DFT results

Q: What does DFT (PBEsol) give for tetragonal Zn<sub>3</sub>CaSr<sub>2</sub> (space group P4/mmm) (remark: without LO-TO splitting)?
A: The top zone-centre optical mode is 165 cm⁻¹.

Task: estimate the r2SCAN meta-GGA result for orthorhombic NiTiGe (space group Pnma) (+1.5% (001) biaxial strain) (remark: without LO-TO splitting).
Answer: top zone-centre optical mode 300 cm⁻¹